- Si0.5Ge0.5(100)-(2×1), with one H on each dimer atom, etch step (*Ge)2(*SiH)Ge• + ClF3(g) → (*Ge)2(*SiH)GeF + ClF2(g) (the dangling bond taking F from ClF3), 1.22 nm² cell: HSE06-D3(BJ)//r²SCAN+rVV10 (remark: its k-points omit Γ, so the gap may be too wide; one random arrangement of the alloy) computed initial thin-slab band gap including surface states 1.24 eV, vacuum-referenced highest occupied eigenvalue of the slab prior to the step -5.15 eV, slab conduction band minimum (CBM) including surface states, relative to vacuum, before reaction -3.92 eV
- 4H-SiC, Be-As pair (Be_Si–As_Si), 4H polytype, charge 0, spin 1/2, on the hexagonal site of Si and the quasi-cubic site of Si, about C1 symmetry, nucleus: As with 4 C at 1.89 to 1.94 Å, part of the defect, 4.51 Å from the atom with the most spin: HSE06 (remark: the isotropic part lacks core polarization; in a test radical the isotropic part was over 25% off the all-electron value) principal HFCC A(⁷⁵As), smallest in magnitude -0.89 MHz, arsenic-75 hyperfine tensor eigenvalue with the middle absolute value -0.90 MHz, largest-magnitude principal value of the ⁷⁵As hyperfine tensor 3.05 MHz
- GaSb [F-43m], substitutional Ge on the Sb site at the Sb-core 90° Shockley partial, Burgers vector 1/6⟨112⟩, line along ⟨110⟩, glide plane (111), core structure: glide set, with the double-period reconstruction, one defect per 17.3 Å of line: r²SCAN (remark: this method missed its lab check in Si; includes the potential of a charged line, which depends on the cell) dislocation binding energy of the defect with charge -1, positive if attractive 0.41 eV
- Mo3Al [Pm-3n], Mg incorporated on the Mo sublattice (Mg_Mo): r²SCAN Bader charge on Mg 1.57 e, Mg magnetic moment 0 Bohr magnetons, relaxation volume 3.3 Å3, d_min(Mg-Mo) 2.56 Å, d_min(Mg-Al) 2.75 Å
- amorphous InGaZnO_x (In/Ga/Zn molar ratio 3/2/1), O atom (bonded to 2 In, 1 Ga and 1 Zn; 2.59 Å from the defect) at interstitial H (charge -1; as a hydroxyl; nearest metals Ga at 2.6 Å, In at 2.7 Å, In at 2.8 Å, In at 3.0 Å and In at 3.4 Å): HSE06 on r²SCAN geometries (remark: such values missed their lab check; a learned potential made the glass; it may ionize in a larger cell; metals trap two of the electrons, and in HSE06 such forms are almost never as stable as charge +1) ¹⁷O NMR quadrupolar coupling parameter C_Q -2.74 MHz
- Si/Ti-terminated Ti5Si3(0001) with one Si atom 5.1 Å below the surface replaced by Zn: rev-vdW-DF2 (remark: this method missed its lab check on pure metals) ΔE_sub (Zn from Zn(s), Si to Si(s)) 1.79 eV
- hydroxylated α-Al2O3(0001) with 15.3 bridging OH per nm², reaction O-H* + O-Zr(NEtMe)3* → (O)2Zr(NEtMe)2* + HNEtMe (later ligand exchange; following O-H* + Zr(NEtMe)4 → O-Zr(NEtMe)3* + HNEtMe; the grafted Zr is bonded to one O and two OH of the surface), 1.37 nm² supercell: r²SCAN+rVV10 (remark: charges from the smooth valence density) Bader charge Q_B (reacting Zr, TS) 2.53 e, Bader charge Q_B (reacting N, TS) -1.25 e
- rutile TiO2 [P42/mnm], Os on Ti's site, charge +2, spin 1, about C2h symmetry, nucleus: Os with 6 O at 1.87 to 1.95 Å, part of the defect and with the most spin: DD-PBE0 on HSE06 geometries (remark: transition-metal guests' couplings missed their lab check; the orbital term is left out, and may be large; the isotropic part lacks core polarization) axial part b of the ¹⁸⁹Os hyperfine interaction (A∥ = a_iso + 2b) 37.0 MHz
- TiF2 adsorbed on Al-terminated γ-TiAl(110) precovered with 17.5 Al per nm², surface cell area 1.37 nm²: rev-vdW-DF2 (remark: this method missed its lab check on clean surfaces) formation energy w.r.t. Ti(s) + HF(g) + H2(g) -3.46 eV, adsorption energy penalty vs. the clean surface (positive = weaker binding) 0.49 eV
- amorphous ternary oxide containing indium and gallium in a mole ratio of 1 to 5, O atom (bonded to 3 Ga; 2.61 Å from the defect) at an O vacancy with one H 2.8 Å away (charge -1; as H on metal; the missing O was bonded to 3 Ga; the metals nearest to the vacant site are Ga at 1.5 Å, Ga at 1.7 Å, Ga at 2.2 Å, Ga at 3.2 Å and Ga at 3.3 Å): LAK on r²SCAN geometries (remark: such values missed their lab check; a learned potential made the glass; metals trap two of the electrons, and in HSE06 such forms are almost never as stable as charge +1) ¹⁷O NMR quadrupolar coupling parameter C_Q 5.89 MHz
- antipolar orthorhombic (Pbca) Hf0.5Zr0.5O2 with La on 12.5% of the cation sites and Mo on 6.25% of the cation sites, stress-free, one quasi-random Hf13Zr13La4Mo2O64 cell: r²SCAN+rVV10 effective CN of La 6.9, mean bond length at La sites 2.385 Å, effective CN of Hf 6.6, mean bond length at Hf sites 2.138 Å, effective CN of Zr 6.6, mean bond length at Zr sites 2.149 Å
- subsurface S (interstitial) at stepped Ir(211), S areal density 1.4 nm⁻², energetically preferred site between 2.15 and 4.3 Å deep: rev-vdW-DF2 (remark: metastable, as a structure with a displaced host atom lies over 1 eV lower) S height above the topmost atoms of the clean surface -3.63 Å, S–Ir NN distance 2.18 Å, S Bader charge -0.15 e
- bimolecular gas-phase insertion step SiHCl + WO2Cl2 → WO2(SiHCl2)Cl: collision theory for hard spheres 5 Å across (remark: not checked against measurements; no saddle was found, and the real rate may be far lower; may be far slower at low pressure) log10 rate constant (upper bound, cm3 molecule-1 s-1, 100 °C, high-P limit) -9.5, log10 rate constant (upper bound, cm3 molecule-1 s-1, 200 °C, high-P limit) -9.5, log10 rate constant (upper bound, cm3 molecule-1 s-1, 300 °C, high-P limit) -9.4, log10 rate constant (upper bound, cm3 molecule-1 s-1, 400 °C, high-P limit) -9.4
- monoclinic HfO2 [P21/c], W on Hf's site next to a vacancy of O, on the O site with 3 Hf neighbours at a mean 2.08 Å, net spin 2 μB at charge +2 and 1 μB at charge +1, in a metastable form at charge +2 and +1: HISS (remark: the host also self-traps holes; such barriers missed their lab check, and real ones can be far lower) classical h⁺ capture barrier (CCD curve crossing, q_initial = +1) 2.31 eV, Marcus barrier for hole capture in charge state +1 2.08 eV
- amorphous InGaZnO4 surface with 6.9 OH groups per nm², band of the bend of OH bonded to two Zn (mixed with the twist of SiH2 bonded to two O; one mode per cell) at the reacting site after the step O-H* + O-SiH2(NHtBu)* → (O)2SiH2* + tBuNH2 (earlier: SiH2(NHtBu)2 binds at O-H and loses NHtBu as tBuNH2), cell area 1.2 nm²: rev-vdW-DF2 (remark: not checked against measurements; one small patch, and a learned potential made the glass; the product may have lower forms) absolute IR intensity A per cell (E-field perpendicular to the surface) 4.2 km/mol
- bare Rh(111) substrate, ordered monolayer of the thiol C12H10S (R-SH → RS* + ½ H2, R = biphenyl-4-yl), grafting density 4.02 molecules/nm², 2 per simulation cell: rev-vdW-DF2 (remark: this kind of calculation missed its lab check; such changes were mostly too negative) ΔΦ -1.81 eV
- one-third dissociated H2S monolayer on zinc-blende ZnS(110) (one molecule per surface Zn, fragments SH and H), band of the S-H stretch of weakly hydrogen-bonded SH bonded to Zn (one mode per cell), cell area 1.2 nm²: rev-vdW-DF2 bond length averaged over the stretching bonds 1.364 Å
- TiSi2 [Cmcm], (010) cleavage, C49, lattice axes ordered a < c < b, fracture plane in a 1.57 Å gap between atomic planes, Si in the outer layer of each face: r²SCAN+rVV10 on r²SCAN geometries (remark: not checked against measurements) relaxed W_sep (1×1 cell, total for the two surfaces) 4.07 J/m2, rigid W_sep (both faces together, unrelaxed) 4.16 J/m2, ideal cleavage strength (rigid separation, estimated at the opening where the r2SCAN stress peaks) 29.7 GPa
- Si3Ge (P-4m2) with B on 1.04% of the Si sites (3.8×10²⁰ cm⁻³), ordered alloy, periodic array of neutral dopants, site beside 4 Si, at the undoped r2SCAN lattice, site symmetry -42m, no spin-orbit coupling: HSE06 on r²SCAN geometries (remark: not checked against measurements) computed band gap of the pristine host 0.905 eV
- thermal atomic layer deposition of ZrSi2 on Si-terminated ZrSi2(021) (cell setting c < a < b) using Zr(N(CH3)2)4 followed by SiH4, doses: 10 Pa for 2 s then 100 Pa for 10 s, with 5 s purges: a mean-field microkinetic model on r²SCAN+rVV10//rev-vdW-DF2 (worse than guessing on published processes) (remark: this model missed its lab check; growth from the precursor alone may be false; the model has no sink for the precursor's carbon, so any that stays limits growth; no growth of ZrSi2, with solid Si3N4 favoured; that may be false, as this functional puts deposition too far uphill) net number of Si atoms deposited per unit area per cycle at 100 °C 0.00 atoms/nm², net number of Zr atoms deposited per unit area per cycle at 100 °C 0.00 atoms/nm²
- cleavage of the Si–N bond of the silicon nitride cluster model SiF3-NHSiH3 by HF in aqueous solution, 2 additional explicit water molecules, 1 M etchant, associative mechanism: PBE0-D3(BJ)/SMD//B3LYP-D4 (remark: this method missed its lab check) relative Gibbs energy of the pre-reactive complex (25 °C, separated reactants as zero) 28.2 kJ/mol, Gibbs free energy of the first transition state (Si-F bond formation and H transfer) relative to the separated reactants at 25 °C 33.8 kJ/mol, free-energy difference at 25 °C (first intermediate, an adduct, minus separated reactants) 13.9 kJ/mol, Gibbs free energy of the second intermediate (adduct) relative to the separated reactants at 25 °C -19.6 kJ/mol, TS3 free energy referenced to the free reactants (Si-O bond making, 25 °C) -7.6 kJ/mol, Gibbs free energy of the third intermediate (adduct) relative to the separated reactants at 25 °C -40.6 kJ/mol
- amorphous InGaZnO_x (In/Ga/Zn molar ratio 1/2/1), 18 In atoms, defect-free quenched configuration #8: HSE06 on r²SCAN geometries (remark: such values missed their lab check, which had only other elements; a learned potential made the glass) mean absolute ¹¹⁵In NQCC (C_Q) over all In nuclei 229 MHz, mean indium-115 quadrupolar coupling magnitude C_Q for the 7 atoms with 5 oxygen nearest neighbours 275 MHz, mean indium-115 quadrupolar coupling magnitude C_Q for the 11 atoms with 6 oxygen nearest neighbours 199 MHz
- SiH3N(CH3)2(ads) → SiH2N(CH3)2(ads) + H(ads) on MoSi2(112) (tetragonal, Si termination, Br precoverage 6.5 nm⁻²), surface cell area 1.24 nm²: rev-vdW-DF2 (remark: the layer has a lower arrangement that the search missed; the surface itself rearranges) d_TS(Si-H), breaking bond 2.12 Å, abs(ν_imag) at the TS, rigid slab 257 1/cm, net charge on the adsorbate at the saddle point (Bader partitioning) -0.20 e, zero-point energy correction to the forward activation energy -0.09 eV
- gas-phase ion-pair formation e⁻ + AlMe2(hmds) → AlMe(hmds)⁺ (rearranged) + CH3⁻ + e⁻, hmds: bis(trimethylsilyl)amido: PBE0-D3(BJ)//ωB97X-D3(BJ) (remark: not checked against measurements) thermochemical onset at 0 K 8.86 eV
- (0001) surface of β-Si3N4 bearing 6.0 NH2 and 6.0 NH per square nanometer, band of the Si-N stretch of NH bonded to Hf and Si (mixed with the rock of NH2 bonded to Si; one mode per cell) at the reacting site after the step N-H* + HfCp(NMe2)3 → N-Hf(C5H5)(NMe2)2* + HNMe2, cell area 1.5 nm²: PBEsol (remark: not checked against measurements; the product may have lower forms) absolute IR intensity A per cell (E-field perpendicular to the surface) 56 km/mol
- amorphous ternary oxide containing indium and zinc in a mole ratio of 1 to 5, Zn atom (bonded to 4 O; 3.83 Å from the defect) at an O vacancy (charge 0; the missing O was bonded to 4 Zn; nearest metals Zn at 1.6 Å, Zn at 1.8 Å, Zn at 1.8 Å, Zn at 2.2 Å and Zn at 2.7 Å): LAK on r²SCAN geometries (remark: such values missed their lab check; a learned potential made the glass; it may ionize in a larger cell) electric quadrupole interaction constant C_Q(⁶⁷Zn) 16.5 MHz
- Ni(Me-amd) adsorbed on Si-terminated NiSi2(111) precovered with 15.6 Ni per nm², 1.15 nm² cell, Me-amd: N,N'-dimethylacetamidinate: rev-vdW-DF2 (remark: this method missed its lab check on clean surfaces) formation energy relative to Ni(s), CH4(g), NH3(g) and H2(g) 3.45 eV, adsorption energy penalty vs. the clean surface (positive = weaker binding) 1.09 eV
- encounter complex in the gas-phase protolytic reaction of Sn(CH3)(OH)3 with H2O yielding Sn(OH)4 and CH4, singlet spin state: ωB97X-D3(BJ) Sn–C distance (bond broken in the reaction) 2.10 Å, Mayer bond order (MBO) of the Sn–C bond cleaved during the reaction 1.08, H–O distance (bond broken in the reaction) 0.97 Å, Mayer bond order (MBO) of the H–O bond cleaved during the reaction 0.95, d(Sn–O) for the bond formed by the reaction 2.48 Å, bond order (Mayer) of the Sn–O bond formed on going from reactants to products 0.33
- Ni3Al [Pm-3m], N in an interstitial position (N_i), p(NH3) = p(H2) = 1 bar, assuming no compound formation: r²SCAN (remark: not checked against measurements; run without spin, though r2SCAN would give the crystal moments; beyond the dilute limit, so only a formal value) log10 of the nitrogen solubility (atoms per host atom) at 800 °C -1.3
- Cu3Al [Pmmn], interstitial O next to a vacancy of Cu, vacancy on the 4e Cu site, with the a axis shorter than b: RPBE (remark: not checked against measurements; a lower pair with a displaced host atom isn't counted) defect formation energy relative to the lowest-energy O site at the Cu-rich limit where a native defect becomes spontaneous 0.08 eV, defect formation energy relative to the lowest-energy O site at the Al-rich limit where a native defect becomes spontaneous 0.06 eV, formation energy relative to the most stable O site, at the midpoint of the chemical potential range 0.06 eV
- the reaction Cu(dmap)2* → Cu(CH3N(CH3)CH2CH(CH2)O)(dmap)* + H* on Al-terminated θ-CuAl2(001) precovered with 21.9 Cu per nm², 1.83 nm² cell, dmap: 1-dimethylamino-2-propoxide: harmonic transition-state theory on optB88-vdW//rev-vdW-DF2 (remark: the same calculation in rev-vdW-DF2 missed its lab check on clean surfaces' barriers; the surface itself rearranges; a bond is so stretched that an adsorbate may be little more than its pieces; the layer has a lower arrangement that the search missed; the layer is metastable; may be too fast, as any rise to the separated fragments isn't counted) log10 of the forward rate constant in s⁻¹ at 200 °C -5.5, log10 of the forward rate constant in s⁻¹ at 300 °C -2.3, log10 of the forward rate constant in s⁻¹ at 400 °C -0.1
- gaseous Zr(OMe)4(OMe2), name: (dimethyl ether)tetramethoxozirconium: G0W0@ωB97X-D3(BJ)//ωB97X-D3(BJ) (remark: not checked against measurements) E_B of occupied level 13 (numbered from the HOMO, degenerate levels grouped) 15.0 eV, E_B of occupied level 14 (numbered from the HOMO, degenerate levels grouped) 15.1 eV, E_B of occupied level 15 (numbered from the HOMO, degenerate levels grouped) 16.7 eV, E_B of occupied level 16 (numbered from the HOMO, degenerate levels grouped) 16.9 eV, E_B of occupied level 17 (numbered from the HOMO, degenerate levels grouped) 21.3 eV, E_B of occupied level 18 (numbered from the HOMO, degenerate levels grouped) 21.7 eV